DFT results

Q: What does DFT-LDA give for monoclinic K2SnHfTeSe3 (space group Pm, monoclinic) (remark: doubtful: it includes the strain energy of another functional's geometry)?
A: The E_mix (ref. K2SnHfSe4 and K2SnHfTe4, both P2/m) is 10.42 meV atom⁻¹.